Calculated properties

Compound & Symmetry & Case & Method & Result \\
\hline
CaB$_{4}$S$_{7}$ & Pmn2$_{1}$ & - & DFT-r2SCAN & ⟨V$_{Bader}$⟩(Ca) 14.8 Å3; ⟨V$_{Bader}$⟩(B) 3.7 Å3; ⟨V$_{Bader}$⟩(S) 22.9 Å3 \\
LaScPt2Zn2 & P-3m1 & - & DFT-r2SCAN & calculated VBM–CBM gap 0.00 eV \\
CaScTiPt2 & I-4m2 & - & DFT-r2SCAN & E$_{f}$ -0.96 eV atom⁻¹ \\
Cs$_{4}$Y$_{3}$NpS$_{8}$ & R$\bar{3}$m & - & r2SCAN+rVV10 & mean atomic volume 29.1 Å³/atom \\
Sc5Mg2Co2 & Cmce & - & DFT-r2SCAN & magnitude of C$_{Q}$(Co) 38.8 MHz; highest-frequency Co NQR line 8.30 MHz \\
Sr$_{5}$GeSb$_{2}$ & Pnma & Sb-121 Moessbauer spectrometry & r2SCAN+rVV10 & Sb Mössbauer isomer shift with respect to InSb 1.39 mm/s; Sb quadrupole interaction eQV_zz -2.05 mm/s; principal EFG component V$_{zz}$ at the Sb site 4.68 ×10²¹ V/m²; asymmetry parameter η of the Sb EFG tensor 0.94 \\
La$_{2}$Zn$_{2}$Sn & P4/mbm & - & DFT-r2SCAN & E$_{f}$ -0.56 eV atom⁻¹ \\
C$_{13}$H$_{12}$ClN$_{3}$O$_{4}$ & C2/c & - & r2SCAN+rVV10 & E(VB) − E(VB−1) 0.09 eV \\
Ca$_{3}$Ag$_{3}$SbAs$_{2}$ & P$\bar{6}$2m & - & DFT-r2SCAN & nearest-neighbour bond length d(Ag–As) 2.76 Å; nearest-neighbour bond length d(Ag–Sb) 2.88 Å; nearest-neighbour bond length d(Ca–As) 3.08 Å \\
CdIn$_{2}$F$_{8}$ & C2/m & - & DFT-r2SCAN & r2SCAN gap without SOC 4.25 eV \\
BaCaAg$_{17}$ & R3m & - & DFT-r2SCAN & mean net atomic charge of Ba from Bader analysis 1.30 e; mean net atomic charge of Ca from Bader analysis 1.47 e; mean net atomic charge of Ag from Bader analysis -0.16 e \\
Tl$_{3}$VBr$_{6}$ & P2$_{1}$/c & - & r2SCAN+U+rVV10 & ⟨V$_{Bader}$⟩(Tl) 31.0 Å3; ⟨V$_{Bader}$⟩(V) 10.4 Å3; ⟨V$_{Bader}$⟩(Br) 35.6 Å3 \\
YAu4Bi & F-43m & - & DFT-r2SCAN & imaginary part of the interband dielectric function at 0.5 eV 67; imaginary part of the interband dielectric function at 0.75 eV 57; imaginary part of the interband dielectric function at 1 eV 35; imaginary part of the interband dielectric function at 1.25 eV 39; imaginary part of the interband dielectric function at 1.5 eV 41; imaginary part of the interband dielectric function at 2 eV 33 \\
La3In4Ga2 & C2/m & - & DFT-r2SCAN & G-modulus 39.8 GPa; Young's modulus 97.2 GPa; negative ratio of transverse to axial strain 0.22; D$_{calc}$ 6.72 g/cm3; bulk modulus −V(∂P/∂V) 55.7 GPa; universal elastic anisotropy (A$_{U}$) 0.53 \\
Sc$_{6}$BiP$_{4}$ & Cmcm & - & DFT-r2SCAN & Sc 3d PDOS at E$_{F}$ (states/eV/Sc atom) 0.53; Bi 6s PDOS at E$_{F}$ (states/eV/Bi atom) 0.003; Bi 6p PDOS at E$_{F}$ (states/eV/Bi atom) 0.070; P 3p PDOS at E$_{F}$ (states/eV/P atom) 0.046 \\
ScMg$_{2}$ & C2/m & - & DFT-r2SCAN & E$_{f}$ -0.02 eV atom⁻¹ \\